DFT results

| Crystal | Space group | Method | Result |
|---|---|---|---|
| CV₂Zn MAX phase | - | r2SCAN meta-GGA | magnitude of e²qQ/h at the Zn site 20.2 MHz; highest nuclear quadrupole resonance frequency of zinc 6.05 MHz; V_zz at the C nucleus 0.19 ×10²¹ V/m²; η_Q(C) 0.00 |
| Ba₂Ga₃Sn₄Zn | P4̄m2 | r2SCAN meta-GGA | magnitude of e²qQ/h at the Zn site 1.83 MHz; highest nuclear quadrupole resonance frequency of zinc 0.548 MHz |
| C₈H₁₂BGaIN₄S₂ | C2/m | r2SCAN+rVV10 | magnitude of e²qQ/h at the B site 1.87 MHz; highest nuclear quadrupole resonance frequency of boron 1.01 MHz; V_zz at the S nucleus 21.2 ×10²¹ V/m²; η_Q(S) 0.92; magnitude of e²qQ/h at the S site 35.6 MHz; highest nuclear quadrupole resonance frequency of sulfur 20.1 MHz |
| AuHfNi | I4mm | r2SCAN meta-GGA | magnitude of e²qQ/h at the Ni site 13.2 MHz; highest nuclear quadrupole resonance frequency of nickel 6.60 MHz |